Computed values

L12 PtAu3 (space group Pm-3m) was studied in r2SCAN, where its volume equals 16.9 Å³/atom.

Within r2SCAN, Sc3HfN4 (space group P63/mmc) (remark: the magnetic order is undecided) is found to have a largest atomic moment of 0.11 μB, a magnetisation of 0.05 T and a size of the spin polarisation at Fermi level of 8 %.

Tb5YN4 (space group P-3m1) was studied in PBEsol (remark: 4f moments left out; the magnetic order is undecided), where its net moment equals 0.00 μB/atom.

ordered Hf0.5Zr0.5O2 (space group Pc) was studied in r²SCAN with the gap of HSE06, with independent particles, where its highest principal long-wave refractive index equals 2.15 and its energy of the single oscillator that stands for its dispersion equals 10.1 eV.

Within r²SCAN+U, Rb2Ni3SbO8 (space group P-1) (remark: the magnetic order is undecided) is found to have a net moment of 0.21 μB/atom.

Within HSE06, Ag2Cu4Ta2TeSe7 (space group Cm) is found to have a calculated band gap of 2.17 eV.

CsCuTe (space group P63/mmc) was studied in r²SCAN+rVV10, where its energy of formation equals -0.69 eV/atom.

Ba2Ni2Cu (space group P63mc) was studied in r2SCAN, where its volume equals 28.5 Å³/atom.